At the r2SCAN+rVV10 level, Sc₆SiS₄ (Cmcm) shows a bulk modulus of 100 GPa.
According to the study of doping limits (r2SCAN+rVV10, against HSE06's band edges), K3NaSn3Se8 (P4/nbm) has an E_CBM − E_pin for n-type doping of 0.32 eV, a p-type doping limit relative to the valence band maximum of 0.80 eV and a larger of the doping-limit offsets E_C − E_lim(n) and E_lim(p) − E_V of 0.80 eV.
At the DFT (r2SCAN) level, intermetallic MnFe₂Co (I4/mmm) shows a ρ_calc of 7.98 g/cm^3, an energy relative to competing phases of 195 meV/atom, an atomization energy per atom of 4.28 eV/atom and a DOS at the Fermi level of 0.53 per eV per atom.
According to r2SCAN+U, a neutral W vacancy in V2WO6 (P42/mnm) has a vacancy-induced Δμ_tot of 2 μB.
According to r2SCAN+rVV10, with faces that a learned potential relaxed and DFT didn't, InSbSe (Pnma) has an E_form of a 5 nm particle from MLFF-relaxed slabs not re-relaxed in DFT of -0.307 eV/atom.
At the DFT (r2SCAN) level, TiTbO₃Cl (C2/m) shows a ρ_calc of 5.35 g/cm^3 and an energy relative to competing phases of -24 meV/atom.
According to r2SCAN+rVV10, tetragonal AISe has a G of 12.2 GPa and an elastic modulus (E) of 34.1 GPa.
According to HSEsol, yttrium indium vanadium telluride (Y₇In₈VTe₁₆) (R3̄m) has a volume per atom of 32 Å³ per atom.
According to DFT (r2SCAN), MgPt2Ge (Cmcm) (remark: with spin-orbit coupling) has an energy relative to competing phases of 54 meV/atom.
At the DFT (r2SCAN) level, intermetallic CaPtAl (Pnma) shows a computed band-gap energy of 0.0 eV.
At the DFT (r2SCAN) level, disodium ditungstate (Na₂W₂O₇) (Cmc2₁) shows a high-frequency dielectric constant ε_∞ (r2SCAN) of 4.30.
At the r2SCAN's bands with HSE06's correction to the gap (with spin-orbit coupling) level, Ba₃CoC₃N₃ (P6₃/m) (temperature: 300, carriers: electrons, doping: 19) shows a computed E_g^SOC of 1.18 eV.
According to DFT (r2SCAN), the (0 0 1) facet of intermetallic TmNi₃Zn₉ (C2/m) (spin polarization neglected) has a surface formation energy of 1.3 J/m^2.
According to DFT (r2SCAN), a dilute Mn impurity in yttrium manganese silicide (Y₂₀MnSi₁₁) (Amm2) has a solution energy E_sol of the solute of 0.54 eV, a dopant ΔH_sol at saturation of 0.67 eV, a volume change per dopant atom of 3.6 Å³ and a dopant–vacancy binding energy of 0.01 eV.
According to the study of a defect in HSE06 (with r2SCAN's lattice and size correction), Mn(Mg) in cubic trimagnesium dinitride has a donor level below the CBM (HSE06) of 1.70 eV and a HSE06-calculated depth ΔE of the deepest defect level from the closer of E_c and E_v of 1.04 eV.
At the DFT (r2SCAN) level, cerium ruthenium osmium boride (CeRu₂OsB₂) (Cmmm) shows a G of 117 GPa and an elastic modulus (E) of 305 GPa.